Task: estimate the r2SCAN+SOC result for Sr2Al(CO3)F5 in P2_1/c, no. 14.
Answer: r2SCAN gap with the coupling 6.36 eV

Task: estimate the r2SCAN meta-GGA result for Li2ErSbS4 in P2/m.
Answer: electron mass (along b) 0.22 m_e, electron mass (along c) 0.46 m_e and electron mass (normal to the bc plane) 13 m_e

Task: estimate the r2SCAN meta-GGA result for Ag3Bi4S8 in C2/m.
Answer: formation energy -0.25 eV/atom

Task: estimate the r2SCAN+rVV10 result for PbTmInCl6 in P-31c, no. 163.
Answer: hole mass (in the ab plane) 1.7 m_e and hole mass (along c) 14 m_e